First-principles data

an O vacancy near the interface of amorphous ZrO2 on amorphous Al2O3 (0.9 Å into the amorphous Al2O3 from interface 1, at a site bonded to 2 Al + 1 Zr) was studied in TASK (remark: one site in one model; a metastable level in HSE06; includes a wider rearrangement of the stack; not converged with the cell's size; the same calculation in HSE06 missed its lab check), where its defect level (+1/0) above EV of a-ZrO2 equals 3.53 eV.